Relaxed structures from a DFT study of In on Al's site at the Al core of the 30° Shockley partial in AlAs (F-43m)

They can include metastable forms and reference structures, such as a clean host or a free molecule. Learned potentials proposed many of the starting structures, and made any amorphous part.

The defect in the dipole's cell (Al287As288In), relaxed in r2SCAN:
576
Lattice="21.4726 -19.6914 0.9582 20.3661 19.6914 -0.876 0 0 16.0645" pbc="T T T"
As 12.513 9.42 -0.377
Al 14.851 10.229 -0.255
Al 28.761 10.252 -0.323
As 17.217 6.142 -0.206
As 24.183 6.132 -0.177
Al 26.497 6.945 -0.23
Al 19.542 6.952 -0.173
As 19.514 9.409 -0.187
As 26.463 9.403 -0.235
Al 21.834 10.223 -0.182
As 14.879 12.691 -0.23
Al 17.211 13.509 -0.153
Al 24.148 13.499 -0.177
As 21.835 12.682 -0.146
As 17.278 15.968 -0.065
As 24.171 15.958 -0.1
Al 15.237 0.418 0.037
Al 22.063 0.398 0.026
Al 19.61 16.805 -0.042
As 12.993 -0.458 0.125
Al 26.908 -2.863 0.225
Al 13.015 -2.922 0.28
As 29.342 -6.953 0.383
As 31.695 -3.6 0.371
Al 10.743 -6.305 0.464
Al 31.672 -6.083 0.473
As 10.778 -3.893 0.47
As 8.397 -7 0.589
Al 6.101 -2.897 0.711
Al 34.056 -2.834 0.824
As 6.151 -0.425 0.85
Al 3.912 0.446 0.957
As 41.285 -0.423 1.064
Al 38.984 0.409 1.127
As 34.231 -0.396 1.222
As 4.238 2.889 1.207
Al 6.597 3.689 1.273
As 6.654 6.149 1.373
As 32.304 2.945 1.516
Al 34.578 3.745 1.456
As 34.586 6.197 1.511
Al 9 6.938 1.554
Al 29.942 7.039 1.639
Al 11.347 10.266 1.609
As 11.44 2.821 1.664
As 13.707 6.141 1.708
As 29.93 9.481 1.664
As 9.597 -0.612 1.756
Al 13.763 3.682 1.783
Al 27.693 3.676 1.819
As 20.706 6.133 1.842
As 27.663 6.141 1.772
Al 23.024 6.947 1.832
Al 16.039 6.955 1.79
As 16.023 9.414 1.766
As 22.992 9.405 1.822
Al 18.351 10.229 1.82
Al 25.307 10.218 1.782
As 25.298 12.675 1.814
As 30.08 -0.434 1.925
As 18.454 2.861 1.891
As 25.393 2.855 1.884
Al 20.771 3.676 1.902
As 18.366 12.688 1.856
Al 20.688 13.509 1.873
Al 23.06 16.804 1.936
As 23.248 -0.425 2.036
Al 25.553 0.398 2.002
As 20.741 15.969 1.959
As 16.303 -0.414 2.101
Al 11.787 0.407 2.054
Al 18.606 0.409 2.053
As 18.763 -16.818 2.208
Al 21.077 -15.987 2.17
As 21.144 -13.526 2.247
Al 21.138 -6.15 2.25
As 21.077 -3.693 2.18
Al 16.438 -2.87 2.209
Al 23.394 -2.879 2.182
Al 16.528 -12.691 2.307
Al 23.466 -12.707 2.255
As 16.533 -10.234 2.331
As 23.491 -10.247 2.282
Al 18.846 -9.422 2.285
Al 25.818 -9.432 2.325
As 18.822 -6.964 2.268
As 25.811 -6.972 2.296
As 14.139 -3.703 2.308
As 28.097 -3.693 2.273
Al 30.422 -2.836 2.308
Al 32.23 0.639 2.298
Al 14.181 -6.162 2.35
Al 28.14 -6.15 2.366
Al 9.564 -3.013 2.396
As 30.496 -10.277 2.468
Al 11.894 -9.445 2.463
As 11.88 -6.997 2.495
As 32.841 -6.948 2.513
Al 7.238 -6.202 2.612
Al 35.187 -6.166 2.728
As 7.253 -3.751 2.668
Al 7.501 0.418 2.736
As 35.246 -3.709 2.815
Al 37.597 -2.888 2.91
As 2.845 -0.423 2.974
Al 0.553 0.419 3.033
As 37.828 -0.434 3.113
Al 35.526 0.364 3.212
As 7.82 2.827 3.266
As 35.665 2.85 3.444
Al 33.457 7.03 3.54
Al 10.188 3.595 3.606
As 10.182 6.078 3.591
As 12.513 9.417 3.641
In 31.148 3.842 3.667
As 31.106 6.42 3.663
Al 12.511 6.942 3.694
Al 28.776 10.252 3.699
As 28.761 2.803 3.833
As 14.942 2.858 3.831
As 17.211 6.133 3.812
As 24.19 6.135 3.838
Al 19.538 6.949 3.844
Al 26.501 6.958 3.783
As 19.516 9.408 3.829
As 26.471 9.416 3.78
Al 14.849 10.232 3.764
Al 21.837 10.226 3.835
As 14.87 12.696 3.792
Al 24.164 13.509 3.839
As 21.94 2.857 3.919
Al 17.274 3.676 3.881
Al 24.248 3.676 3.894
As 21.847 12.688 3.869
Al 17.203 13.509 3.867
As 24.219 15.975 3.914
As 26.663 -0.446 4.047
Al 28.965 0.347 3.967
Al 22.091 0.402 4.035
As 17.261 15.969 3.961
Al 19.591 16.803 3.979
As 19.792 -0.419 4.054
Al 15.082 0.41 4.076
As 22.226 -16.811 4.171
Al 17.601 -15.998 4.231
Al 24.554 -15.981 4.181
As 17.608 -3.692 4.213
As 24.565 -3.708 4.213
Al 19.914 -2.873 4.18
Al 26.887 -2.886 4.248
As 12.746 -0.426 4.19
As 17.668 -13.532 4.3
As 24.628 -13.522 4.266
Al 19.982 -12.708 4.263
Al 26.961 -12.706 4.33
As 20 -10.246 4.291
As 26.996 -10.242 4.347
Al 22.32 -9.43 4.287
As 15.359 -6.962 4.342
As 22.302 -6.972 4.267
Al 24.627 -6.162 4.291
Al 17.667 -6.147 4.278
Al 12.957 -2.881 4.301
As 13.084 -10.224 4.441
Al 15.388 -9.413 4.352
As 29.346 -6.948 4.399
As 31.709 -3.592 4.383
Al 29.331 -9.424 4.452
Al 10.688 -6.145 4.489
Al 31.676 -6.08 4.487
As 10.644 -3.654 4.501
As 8.392 -6.986 4.608
Al 6.174 -2.896 4.722
Al 34.093 -2.864 4.828
As 6.438 -0.43 4.816
Al 4.097 0.415 4.943
Al 32.296 0.638 4.894
As 41.218 -0.424 5.094
Al 38.922 0.412 5.166
As 4.269 2.872 5.214
As 34.44 -0.462 5.257
Al 6.615 3.679 5.271
As 6.664 6.143 5.377
Al 34.591 3.748 5.491
As 34.592 6.199 5.529
Al 9.005 6.938 5.563
Al 11.347 10.268 5.624
As 11.395 2.791 5.705
As 13.694 6.122 5.729
Al 29.936 7.048 5.707
As 29.928 9.488 5.708
As 32.347 2.92 5.766
Al 13.739 3.657 5.809
Al 27.681 3.682 5.835
As 27.657 6.146 5.783
Al 16.031 6.945 5.806
Al 23.025 6.945 5.847
As 16.02 9.406 5.78
As 22.992 9.402 5.838
Al 18.349 10.224 5.835
Al 25.306 10.214 5.8
As 25.293 12.669 5.836
As 18.459 2.861 5.905
As 25.384 2.855 5.917
Al 20.776 3.676 5.919
As 20.708 6.132 5.858
As 18.368 12.684 5.868
Al 20.69 13.508 5.884
Al 23.065 16.809 5.937
As 30.271 -0.373 5.956
Al 18.621 0.408 6.037
Al 25.52 0.396 6.038
As 20.747 15.969 5.964
As 16.324 -0.42 6.054
As 23.224 -0.429 6.068
As 18.751 -16.817 6.224
Al 21.067 -15.985 6.187
As 21.073 -3.695 6.203
Al 16.438 -2.876 6.209
Al 23.389 -2.881 6.204
As 21.14 -13.524 6.263
Al 16.533 -12.689 6.324
Al 23.462 -12.699 6.272
As 23.492 -10.24 6.298
Al 18.846 -9.421 6.306
Al 25.821 -9.425 6.344
As 18.82 -6.964 6.291
As 25.819 -6.963 6.313
Al 21.136 -6.152 6.27
As 14.14 -3.711 6.286
As 28.12 -3.674 6.284
Al 30.449 -2.801 6.318
Al 11.656 0.392 6.273
As 16.534 -10.232 6.354
Al 11.894 -9.449 6.45
As 11.882 -7.002 6.444
Al 14.185 -6.168 6.351
Al 28.15 -6.136 6.383
As 30.498 -10.277 6.482
As 32.838 -6.945 6.531
Al 7.233 -6.213 6.642
Al 9.536 -3.009 6.634
As 7.23 -3.767 6.723
Al 35.181 -6.161 6.756
As 35.23 -3.702 6.86
Al 37.581 -2.88 6.938
As 2.874 -0.415 6.919
Al 0.576 0.42 7.001
Al 7.368 0.443 6.959
As 37.773 -0.422 7.174
As 9.54 -0.603 7.257
Al 35.473 0.433 7.301
As 7.781 2.862 7.303
As 35.691 2.891 7.483
Al 10.166 3.613 7.636
As 10.174 6.091 7.609
Al 33.426 7.003 7.554
Al 31.117 3.754 7.69
As 31.111 6.208 7.665
Al 12.508 6.946 7.71
As 12.513 9.42 7.656
Al 28.761 10.252 7.728
As 14.964 2.86 7.844
As 28.848 2.881 7.833
As 17.217 6.142 7.827
Al 26.496 6.946 7.802
As 19.514 9.409 7.846
As 26.463 9.404 7.799
Al 14.851 10.229 7.779
As 14.879 12.691 7.805
Al 29.027 0.43 7.912
As 21.933 2.853 7.943
Al 17.284 3.687 7.894
Al 24.241 3.673 7.921
As 24.183 6.131 7.858
Al 19.542 6.952 7.86
Al 21.835 10.223 7.851
As 21.835 12.682 7.886
Al 17.211 13.509 7.879
Al 24.148 13.499 7.856
As 24.171 15.958 7.932
As 26.725 -0.414 8.033
As 17.278 15.969 7.968
Al 19.61 16.805 7.991
As 19.754 -0.418 8.079
Al 15.238 0.418 8.07
Al 22.063 0.397 8.062
As 22.233 -16.811 8.177
Al 24.563 -15.983 8.184
As 17.588 -3.691 8.232
As 24.583 -3.692 8.227
Al 19.898 -2.873 8.198
As 12.993 -0.459 8.158
Al 17.627 -15.987 8.26
As 17.675 -13.524 8.32
As 24.631 -13.524 8.273
Al 19.987 -12.702 8.281
Al 26.966 -12.717 8.339
As 20.007 -10.242 8.309
Al 22.326 -9.425 8.305
As 22.311 -6.966 8.283
Al 24.635 -6.15 8.306
Al 17.65 -6.149 8.296
Al 13.015 -2.922 8.313
Al 26.907 -2.864 8.256
As 26.997 -10.25 8.361
Al 15.364 -9.425 8.369
As 15.337 -6.967 8.362
As 29.342 -6.952 8.416
As 31.692 -3.598 8.403
As 13.048 -10.232 8.457
Al 29.331 -9.428 8.467
Al 10.743 -6.305 8.499
Al 31.671 -6.082 8.506
As 10.778 -3.893 8.504
As 8.397 -7.001 8.63
Al 6.102 -2.897 8.743
Al 34.048 -2.819 8.857
As 6.152 -0.425 8.882
Al 3.913 0.446 8.989
As 41.285 -0.423 9.096
Al 38.984 0.41 9.16
As 4.239 2.889 9.239
As 34.214 -0.374 9.254
Al 6.598 3.69 9.304
As 6.655 6.15 9.405
Al 34.55 3.748 9.507
As 34.586 6.199 9.543
Al 9.001 6.938 9.586
Al 11.347 10.268 9.641
As 11.439 2.821 9.696
As 32.241 3.022 9.681
As 13.706 6.141 9.74
Al 29.953 7.008 9.687
As 29.936 9.455 9.708
As 9.597 -0.612 9.789
Al 13.762 3.682 9.815
As 27.661 6.142 9.802
Al 16.039 6.955 9.822
As 16.023 9.414 9.799
Al 25.305 10.218 9.816
As 25.298 12.675 9.848
As 18.452 2.861 9.925
As 25.416 2.857 9.927
Al 20.769 3.676 9.938
Al 27.72 3.68 9.863
As 20.705 6.133 9.876
Al 23.023 6.948 9.866
As 22.991 9.405 9.855
Al 18.351 10.229 9.852
As 18.366 12.688 9.888
Al 20.688 13.509 9.905
As 30.079 -0.429 9.951
Al 25.56 0.401 10.037
As 20.742 15.969 9.991
Al 23.06 16.804 9.968
As 16.302 -0.415 10.134
As 23.253 -0.423 10.07
Al 11.786 0.407 10.086
Al 18.606 0.408 10.087
As 18.774 -16.818 10.245
Al 21.084 -15.986 10.204
As 21.079 -3.692 10.213
Al 16.437 -2.872 10.242
Al 23.396 -2.876 10.216
As 21.146 -13.525 10.279
Al 16.528 -12.69 10.339
Al 23.468 -12.706 10.288
As 23.492 -10.245 10.315
Al 18.845 -9.421 10.318
As 18.822 -6.964 10.301
As 25.812 -6.97 10.329
Al 21.139 -6.149 10.283
As 14.138 -3.706 10.341
As 28.098 -3.689 10.304
Al 30.421 -2.831 10.339
Al 32.214 0.665 10.334
As 16.531 -10.234 10.364
Al 25.819 -9.43 10.358
Al 14.18 -6.166 10.383
Al 28.141 -6.147 10.399
Al 9.563 -3.013 10.43
As 30.497 -10.276 10.501
Al 11.893 -9.452 10.497
As 11.879 -7.003 10.529
As 32.841 -6.945 10.545
Al 7.237 -6.199 10.649
As 7.253 -3.749 10.703
Al 35.185 -6.158 10.759
As 35.242 -3.697 10.846
Al 7.502 0.419 10.769
Al 37.596 -2.886 10.941
As 2.846 -0.423 11.006
As 37.822 -0.431 11.145
Al 0.555 0.42 11.065
Al 35.52 0.373 11.244
As 7.82 2.828 11.298
As 35.672 2.856 11.474
Al 10.188 3.595 11.638
As 10.182 6.078 11.623
Al 33.432 6.996 11.572
Al 31.141 3.831 11.705
As 31.1 6.263 11.694
Al 12.511 6.943 11.726
As 12.514 9.418 11.672
Al 28.778 10.245 11.731
As 17.211 6.133 11.844
Al 26.502 6.957 11.815
As 26.47 9.415 11.812
Al 14.849 10.234 11.795
As 14.87 12.698 11.821
As 14.94 2.857 11.863
As 28.886 2.86 11.86
Al 17.271 3.676 11.914
Al 24.253 3.676 11.927
As 24.19 6.135 11.871
Al 19.537 6.949 11.877
As 19.514 9.408 11.862
Al 21.836 10.227 11.867
As 21.846 12.688 11.901
Al 17.204 13.51 11.898
Al 24.162 13.51 11.871
As 24.218 15.975 11.946
Al 28.993 0.382 11.998
As 21.944 2.857 11.952
As 17.261 15.97 11.992
Al 19.591 16.803 12.01
As 19.794 -0.42 12.086
As 26.688 -0.421 12.079
Al 15.081 0.41 12.108
Al 22.093 0.402 12.067
As 22.232 -16.811 12.204
Al 24.558 -15.98 12.213
As 17.607 -3.696 12.246
As 24.575 -3.697 12.246
Al 19.913 -2.875 12.212
As 12.745 -0.428 12.223
Al 17.607 -15.995 12.261
As 17.67 -13.529 12.332
As 24.629 -13.521 12.298
Al 19.985 -12.706 12.295
As 20.002 -10.244 12.323
Al 22.322 -9.426 12.319
As 22.306 -6.967 12.299
Al 17.662 -6.153 12.311
Al 24.631 -6.154 12.323
Al 12.956 -2.882 12.333
Al 26.898 -2.869 12.28
Al 26.962 -12.705 12.362
As 26.997 -10.24 12.379
Al 15.375 -9.429 12.384
As 15.353 -6.975 12.375
As 29.346 -6.946 12.431
As 31.708 -3.588 12.414
As 13.069 -10.253 12.473
Al 29.332 -9.422 12.484
Al 10.688 -6.148 12.521
Al 31.677 -6.076 12.52
As 10.644 -3.656 12.534
As 8.393 -6.992 12.641
Al 6.172 -2.893 12.755
As 6.438 -0.428 12.849
Al 34.087 -2.85 12.86
Al 32.284 0.663 12.921
Al 4.097 0.416 12.976
As 41.218 -0.424 13.125
Al 38.923 0.412 13.195
As 4.27 2.872 13.247
As 34.426 -0.443 13.289
Al 6.616 3.679 13.304
As 6.664 6.143 13.41
Al 34.574 3.754 13.504
As 34.595 6.203 13.562
Al 9.005 6.938 13.595
As 11.395 2.791 13.737
As 32.284 3 13.667
Al 29.948 7.018 13.721
As 29.934 9.463 13.729
Al 11.347 10.269 13.656
Al 13.738 3.657 13.842
As 13.694 6.122 13.761
As 27.657 6.146 13.817
Al 16.03 6.945 13.837
As 16.019 9.407 13.811
Al 25.304 10.213 13.831
As 18.457 2.861 13.935
As 25.408 2.858 13.939
Al 20.773 3.676 13.947
Al 27.711 3.685 13.852
As 20.707 6.133 13.889
Al 23.025 6.946 13.878
As 22.99 9.403 13.87
Al 18.349 10.224 13.867
As 18.367 12.685 13.9
As 25.293 12.669 13.868
Al 20.69 13.509 13.917
As 30.278 -0.363 13.996
As 20.747 15.969 13.996
Al 23.065 16.81 13.969
As 16.323 -0.422 14.085
As 23.231 -0.425 14.099
Al 18.62 0.408 14.068
Al 25.529 0.401 14.069
Al 21.072 -15.984 14.217
As 21.076 -3.693 14.235
Al 16.437 -2.877 14.241
Al 23.392 -2.878 14.235
As 18.758 -16.817 14.251
As 21.142 -13.523 14.295
Al 23.463 -12.698 14.304
As 23.493 -10.238 14.33
Al 18.846 -9.42 14.337
As 18.821 -6.963 14.323
As 25.821 -6.96 14.345
Al 21.137 -6.15 14.302
As 14.14 -3.714 14.317
As 28.124 -3.667 14.317
Al 11.656 0.392 14.304
Al 16.534 -12.687 14.355
As 16.533 -10.231 14.386
Al 25.822 -9.422 14.376
Al 14.184 -6.171 14.382
Al 28.152 -6.131 14.414
Al 30.454 -2.794 14.352
As 30.498 -10.276 14.514
Al 11.893 -9.455 14.48
As 11.882 -7.008 14.475
As 32.838 -6.945 14.562
Al 7.231 -6.211 14.67
Al 9.535 -3.009 14.666
Al 35.182 -6.16 14.784
As 7.229 -3.765 14.754
As 35.232 -3.701 14.884
Al 37.582 -2.88 14.969
As 2.874 -0.414 14.951
Al 0.575 0.42 15.033
Al 7.368 0.444 14.992
As 37.775 -0.422 15.203
As 9.54 -0.603 15.288
Al 35.475 0.43 15.332
As 7.781 2.863 15.336
As 35.689 2.89 15.489
As 10.174 6.09 15.642
Al 33.427 7.004 15.586
Al 10.166 3.613 15.668
Al 31.117 3.756 15.667
As 31.112 6.209 15.702
Al 12.508 6.946 15.742
Al 29.031 0.433 15.95
As 14.964 2.86 15.876
As 28.85 2.883 15.867
Al 17.284 3.688 15.925
Al 24.24 3.674 15.938
As 21.933 2.854 15.967
As 19.754 -0.418 16.11
As 26.728 -0.412 16.067
As 22.232 -16.811 16.211
Al 24.562 -15.983 16.217
Al 19.899 -2.873 16.229
Al 17.625 -15.988 16.278
As 24.631 -13.523 16.305
Al 19.987 -12.703 16.313
As 20.007 -10.242 16.339
Al 22.326 -9.424 16.337
As 22.312 -6.965 16.315
Al 17.65 -6.149 16.328
Al 24.636 -6.149 16.338
As 17.588 -3.69 16.264
As 24.584 -3.691 16.259
As 17.674 -13.524 16.35
Al 26.966 -12.717 16.372
As 26.997 -10.25 16.392
Al 15.364 -9.424 16.402
As 15.337 -6.966 16.394
As 13.048 -10.231 16.49
Al 29.331 -9.428 16.498
